- tetragonal CuRe₈Si₅ in P4/mmm: DFT-r2SCAN ΔHf -0.15 eV atom⁻¹
- monoclinic Ca₂GeSnTe₄ in Cm: r²SCAN+rVV10 compression modulus 37 GPa
- trigonal Mg₃O₁₁Ta₆ in P3̄m1, (011̄1) surface plane: DFT-r2SCAN (remark: may be polar) surface energy γ 1.83 J/m2
- Ca2BiSbO6 in P21/c, temperature: 600, bands: hse06, doping: 21: Boltzmann transport at a constant relaxation time (r²SCAN's bands fitted to HSE06's, with spin-orbit coupling) n-type Seebeck coefficient S (CRTA, n = 10²¹ cm⁻³, T = 600 K) -85 uV/K, conductivity mass for n-type doping of 10²¹ cm⁻³ at 600 K 1.20 m0, electron complexity factor at 600 K and n = 10²¹ cm⁻³ 1.4, (S²σ)_max for electron doping (CRTA, τ = 10 fs, T = 600 K) 17.8 μW/(cm K²), doping-optimised n-type power factor along the most favourable axis at 600 K for a 10 fs scattering time 24.2 μW/(cm K²), n-type power factor anisotropy at 600 K (best-axis peak over worst-axis value at the same doping) 2.0
- cubic AlRe₂Ti in Fm3̄m: Meep, on r²SCAN polarization contrast ratio of the wire grid at a wavelength of 365 nm 53.3 dB, wire grid polariser transmission at 365 nm 55 %
- orthorhombic Ca₃Si₄Y in Pmm2: DFT-r2SCAN compression modulus 65 GPa
- monoclinic B₂CsHfO₉RbW in Cc: DFT-r2SCAN theoretical band gap Eg 4.53 eV
- orthorhombic B₂IrLaRu in F222: DFT-r2SCAN compression modulus 188 GPa